Calculated properties

W3MoO12 (Cm) was studied in HSE06 (remark: doubtful: it includes the strain energy of another functional's geometry), where its ΔE_mix vs. P21/m MoO3 and P21/m WO3 equals 0.877 meV/atom.